Computed values

Q: What does HSE give for Au₆AgIn₂Sb in Cm?
A: The density of states within about 0.4 eV of the Fermi level is 0.247 states/eV per atom.

Q: What does HSE give for the (110) surface of BiNbO4 in Cmc21 (11.3 Å film)?
A: The surface energy is 0.43 J/m².